Calculations on tetragonal (P42/nmc) Hf0.5Zr0.5O2 with Ti on 6.25% of the cation sites (clamped to the polar phase's (111) plane at +2% biaxial strain, in its own lowest orientation, one quasi-random Hf15Zr15Ti2O64 cell) with LDA (remark: not checked against measurements; the tetragonal cell is distorted, and is tetragonal only on average) yield a calculated bandgap energy (counting any defect levels) of 3.2 eV.
Calculations on TiO2 (anatase, 12 f.u.) with Ti partially replaced by 2 Mg and 4 Ta (lowest-energy arrangement identified, zero stress, space group P-1) with HSE06 on r2SCAN+rVV10 geometries (remark: not checked against measurements) yield a calculated bandgap energy of 4.2 eV.
Calculations on Li/Sc co-substituted wurtzite ZnO with cation-site fractions of 25% Li and 25% Sc (σ = 0, single SQS configuration, Zn24Li12Sc12O48) with HSE06 on r2SCAN+rVV10 geometries (remark: this method missed its lab check) yield a calculated bandgap energy (counting any defect levels) of 3.1 eV.
With HSE06 on r2SCAN+rVV10 geometries, we obtain for the tetragonal (P42/nmc) phase of Hf0.5Zr0.5O2 doped with Al on 18.8% of cation sites, with 4.69% of the O sites vacant for charge compensation (σ = 0, single SQS configuration, Hf13Zr13Al6O61) (remark: not checked against measurements; the tetragonal cell is distorted, and is tetragonal only on average) a calculated bandgap energy (counting any defect levels) of 5.4 eV.